{"formula": "KNaHgSe₂", "sg": "P2/c", "xc": "r2SCAN+rVV10 shifted to the HSE06 gap", "long-wavelength refractive index": 2.14, "high-frequency relative permittivity": 4.57, "real refractive index (589 nm)": 2.28, "Δn(λ → ∞)": 0.321, "birefringence value (Δn) at λ = 589 nm": 0.388, "Abbe's number": 10}
{"formula": "Ga₂GeSe₆", "sg": "C2/c", "xc": "r2SCAN+rVV10", "theoretical Eg^dir [eV]": 1.77}
{"formula": "In2Nb3S6", "sg": "R32", "xc": "r2SCAN+rVV10", "Vzz at the In nucleus [×10²¹ V/m²]": -3.52, "EFG asymmetry parameter η at the In site": 0.00, "magnitude of CQ(In) [MHz]": 65.7, "frequency of the uppermost In NQR line [MHz]": 11.0, "Vzz at the S nucleus [×10²¹ V/m²]": 1.98, "EFG asymmetry parameter η at the S site": 0.78}
{"formula": "Sc₄SnN₃", "sg": "P6₃/mmc", "xc": "r2SCAN", "number of electrons in occupied 3d states per Sc atom": 1.6, "Sc 3d-band center vs. EF (occupied states) [eV]": -3.46, "number of electrons in occupied 5s states per Sn atom": 1.5, "Sn 5s-band center vs. EF (occupied states) [eV]": -7.62, "number of electrons in occupied 5p states per Sn atom": 2.9, "Sn 5p-band center vs. EF (occupied states) [eV]": -3.16}
{"formula": "carlfriesite (CaTe₃O₈)", "xc": "r2SCAN", "elastic stiffness C46 [GPa]": -0.7}
{"formula": "Rb2SmAcTe4", "sg": "P2/m", "xc": "r2SCAN+rVV10", "remark": "4f levels left out", "energy above the convex hull [meV/atom]": 11, "density ρ [g/cm3]": 5.43, "formation enthalpy with spin-orbit coupling [eV per atom]": -1.686}
{"formula": "Au(HF₂)F₄", "sg": "C2", "xc": "HSE06", "theoretical E_gap [eV]": 3.55}
{"formula": "FeTa2O6", "sg": "P42/mnm", "xc": "r2SCAN+U", "spacing between the uppermost valence band and the next one of like spin [eV]": 0.00}
{"formula": "MgNbB4", "sg": "Immm", "xc": "r2SCAN", "Vzz at the Mg nucleus [×10²¹ V/m²]": 0.76, "EFG asymmetry parameter η at the Mg site": 0.10, "magnitude of CQ(Mg) [MHz]": 3.64, "frequency of the uppermost Mg NQR line [MHz]": 1.09, "Vzz at the Nb nucleus [×10²¹ V/m²]": -3.34, "EFG asymmetry parameter η at the Nb site": 0.21}
{"formula": "Ca₂(BO₃)(OH)·H₂O", "sg": "P1", "xc": "r2SCAN with spin–orbit coupling", "valence-band spin splitting [meV]": 0.00, "conduction-band spin splitting Δc [meV]": 0.00}
{"formula": "C₁₈H₃₆La₂O₁₈S₆", "sg": "P1̄", "xc": "r2SCAN+rVV10 shifted to the HSE06 gap", "direct absorption edge (α = 1 μm⁻¹) [eV]": 5.45, "theoretical absorption onset relative to the band gap [eV]": 0.30, "direct absorption edge (α = 10 μm⁻¹) [eV]": 6.40, "linear absorption coefficient (direct transitions, 589 nm) [per μm]": 0.00, "ideal solar cell efficiency for a 0.5 μm thick absorber with direct absorption only [%]": 0.0}
{"formula": "Ba₄AgAu", "sg": "P4/mmm", "xc": "r2SCAN", "absorptive part of the interband relative permittivity at 0.5 eV": 43, "absorptive part of the interband relative permittivity at 0.75 eV": 24, "absorptive part of the interband relative permittivity at 1 eV": 23, "absorptive part of the interband relative permittivity at 1.25 eV": 20, "absorptive part of the interband relative permittivity at 1.5 eV": 13, "absorptive part of the interband relative permittivity at 2 eV": 3.9}
{"formula": "SrRh₂(SeO₃)₄", "sg": "P2/m", "xc": "r2SCAN", "CBM effective mass [m₀]": 2.00}
{"formula": "Sr₆GaRu₂O₁₂", "sg": "C2/m", "xc": "r2SCAN", "average Bader volume of Sr [Å^3]": 16.4, "average Bader volume of Ga [Å^3]": 6.7, "average Bader volume of Ru [Å^3]": 9.8, "average Bader volume of O [Å^3]": 13.6}
{"formula": "C₁₅H₁₀AgN₅O₄", "sg": "P2₁", "xc": "r2SCAN+rVV10", "theoretical Eg^dir [eV]": 2.74}
{"formula": "La6RuIr2Pd", "sg": "R3", "xc": "r2SCAN", "DOS at the Fermi level [per eV per atom]": 0.47}